Computed values

According to DFT-PBEsol, Nb2Ta3Ti (010) (Cmmm) has an E_vac − E_F of 4.8 eV.
At the DFT-r2SCAN level, Ga9Ni2Ca3 (001) (Immm) (NM calculation) shows an E_vac − E_F of 3.3 eV.
At the DFT (LDA) level, B2 OsSi (110) shows an E_vac − E_F of 5.3 eV.
At the DFT-r2SCAN level, Zr8O2N3 (111) (C2/m) shows an E_vac − E_F of 3.3 eV.
At the DFT-r2SCAN level, WSi (101) (P4/nmm) shows an E_vac − E_F of 4.8 eV.
According to DFT-r2SCAN, Re2ZrHf (110) (Fm-3m) has an E_vac − E_F of 4.5 eV.
At the DFT-r2SCAN level, Pd4SiSb (001) (Pnma) shows an E_vac − E_F of 4.6 eV.
At the DFT-r2SCAN level, the (110) surface of CsHg2Bi (Pnma) shows an E_vac − E_F of 3.0 eV.
According to DFT-r2SCAN, Heusler AlTiFe2 (210) has an E_vac − E_F of 4.0 eV.
At the DFT-r2SCAN level, Hf2CdN3 (102) (Pnma) shows an E_vac − E_F of 2.8 eV.
At the DFT-r2SCAN level, GaRh3Mg2 (100) (Cmmm) shows an E_vac − E_F of 4.4 eV.
According to DFT-r2SCAN, Ti2Si (112) (I4/mcm) has an E_vac − E_F of 3.7 eV.
At the DFT-r2SCAN level, AlNb3 (110) (Cmcm) shows an E_vac − E_F of 4.1 eV.
At the RPBE level, In4BiTe3 (100) (I4/mmm) shows an E_vac − E_F of 4.3 eV.
At the r2SCAN+rVV10 level, Al3ReY2 (11-20) (P6_3/mmc) shows an E_vac − E_F of 3.8 eV.
According to DFT-r2SCAN, RuNi3Sc2 (10-12) (P6_3/mmc) has an E_vac − E_F of 3.6 eV.
According to DFT-r2SCAN, Al15Ca4 (0001) (R-3m) (differently terminated) has an E_vac − E_F of 3.3 eV.
According to r2SCAN+rVV10, the (105) surface of EuNi2Sb2 (I4/mmm) has an E_vac − E_F of 3.8 eV.
At the DFT-r2SCAN level, PtScSr (001) (P4/nmm) shows an E_vac − E_F of 2.3 eV.
According to DFT-r2SCAN, Pt5Rh2 (31-1) (C2/m) has an E_vac − E_F of 5.5 eV.
According to DFT-r2SCAN, Al5V4 (20-1) (C2/m) has an E_vac − E_F of 4.5 eV.
According to DFT-r2SCAN, NiY2Tb (021) (Pnma) has an E_vac − E_F of 3.2 eV.
At the r2SCAN+rVV10 level, PbPdCa (210) (Pnma) shows an E_vac − E_F of 3.5 eV.
At the DFT-r2SCAN level, Ti4LiN4 (001) (I4/m) shows an E_vac − E_F of 3.0 eV.